Computed values

## RbAcS2 (R-3m)
r2SCAN+rVV10, without spin-orbit coupling, averaged at 300 K, over all directions results
direction-averaged hole mass: 2.49 m₀

## ScNi (Pnma), (102)-oriented surface, spin-unpolarized
r2SCAN results
WF: 3.50 eV